Computed values

TaW5Mo [Fmm2], -1.5% biaxial strain in the (001) plane | r2SCAN (remark: doubtful) | elastic strain energy: 12.15 meV atom⁻¹
Cd4Zn4Se7Te [P3m1], [11-20]–[0001] shear strain: +6.75% | MACE-MPA-0+D3(BJ) (machine-learned potential) | elastic strain energy: 3.647 meV atom⁻¹ | τ_shear: 0.610 GPa
YScTaNbO8 [P2], uniaxial strain ∥ [100]: +1% | r2SCAN | elastic strain energy: 0.650 meV atom⁻¹ | σ (uniaxial, tension positive): 1.745 GPa
Cs6TeSO8F2 [F-43m], -1.5% biaxial strain in the (111) plane | PET-OMAD-S (machine-learned potential) | elastic strain energy: 1.345 meV atom⁻¹ | mean in-plane stress (negative in compression): -0.607 GPa
ZrPtSi [Pnma], uniaxial strain ∥ [100]: +3.6% | r2SCAN | elastic strain energy: 14.03 meV atom⁻¹ | σ (uniaxial, tension positive): 7.397 GPa
Cu2HgSnTe4 [I-42m], -1.5% isotropic strain within the (100) plane | PBEsol | elastic strain energy: 2.483 meV atom⁻¹ | mean in-plane stress (negative in compression): -0.879 GPa
Bi3SbS2Te4 [R3m], -1.2% isotropic strain within the (0001) plane | r2SCAN+D3(BJ) | elastic strain energy: 2.383 meV atom⁻¹ | mean in-plane stress (negative in compression): -1.014 GPa
SiO2 (silica) [Cc], [010]–[001] shear strain: +4.5% | Tersoff (force field) | elastic strain energy: 2.567 meV atom⁻¹ | τ_shear: 1.155 GPa
Zn2Hg2SSe3 [P3m1], +0.8% biaxial strain in the (0001) plane | GAM | elastic strain energy: 0.682 meV atom⁻¹ | mean in-plane stress (negative in compression): 0.616 GPa
Ba2WO5 [Pnma], [001]–[100] shear strain: +2.25% | PBEsol | elastic strain energy: 1.193 meV atom⁻¹ | τ_shear: 1.123 GPa
La2CuO4 (lanthanum cuprate) [Cmce], uniaxial strain ∥ [010]: +3% | PET-MAD-S 1.6 (machine-learned potential) | elastic strain energy: 6.273 meV atom⁻¹ | σ (uniaxial, tension positive): 4.904 GPa
Sb2SSeTe [C2/m], -3% isotropic strain within the (100) plane | PBEsol+D3 | elastic strain energy: 14.20 meV atom⁻¹ | mean in-plane stress (negative in compression): -2.962 GPa
OsGaO4 [P21/c], -0.5% biaxial strain in the (100) plane | PET-MAD-S 1.6 (machine-learned potential) | elastic strain energy: 0.638 meV atom⁻¹ | mean in-plane stress (negative in compression): -2.062 GPa
HfAu5Zn4 [P4/mmm], +2% biaxial strain in the (001) plane | r2SCAN (remark: doubtful) | elastic strain energy: 3.168 meV atom⁻¹
Sc4SSe5 [C2/m], uniaxial strain ∥ [100]: +0.8% | PET-OMAD-S (machine-learned potential) | elastic strain energy: 0.445 meV atom⁻¹ | σ (uniaxial, tension positive): 0.779 GPa
Mg2SnSe4 [Fd-3m], -0.8% isotropic strain within the (001) plane | r2SCAN | elastic strain energy: 0.707 meV atom⁻¹ | mean in-plane stress (negative in compression): -0.557 GPa
Nb3Al2Mo4 [P-3m1], uniaxial strain ∥ [1-100]: -4.5% | HSE06 | elastic strain energy: 19.41 meV atom⁻¹ | σ (uniaxial, tension positive): -9.176 GPa
Ge6SiC [P3m1], -2.4% isotropic strain within the (0001) plane | PET-OMat-S (machine-learned potential) | elastic strain energy: 12.14 meV atom⁻¹ | mean in-plane stress (negative in compression): -4.068 GPa
Mn2CoIn [F-43m], ε_biax = +2.4% in the (001) plane, all other strains zero | PET-OMat-S (machine-learned potential) | elastic strain energy: 17.11 meV atom⁻¹ | mean in-plane stress (negative in compression): 7.169 GPa
Ti2V2C3 [R3m], -1% isotropic strain within the (0001) plane | PET-OMat-S (machine-learned potential) | elastic strain energy: 2.788 meV atom⁻¹ | mean in-plane stress (negative in compression): -4.234 GPa
SrO (strontium oxide) [P6_3/mmc], -1% isotropic strain within the (11-20) plane | rigid-ion Morse (force field) | elastic strain energy: 1.575 meV atom⁻¹ | mean in-plane stress (negative in compression): -1.476 GPa
Co3GaAl2In [C2/m], -4.5% biaxial strain in the (001) plane | PBEsol (remark: doubtful) | elastic strain energy: 64.78 meV atom⁻¹
Nb6AlGaC2 [Amm2], +2% isotropic strain within the (010) plane | PBEsol | elastic strain energy: 9.821 meV atom⁻¹ | mean in-plane stress (negative in compression): 5.067 GPa
Sc5AlGaN7 [R3m], -1% isotropic strain within the (0001) plane | MACE-MPA-0 (machine-learned potential) | elastic strain energy: 3.477 meV atom⁻¹ | mean in-plane stress (negative in compression): -5.270 GPa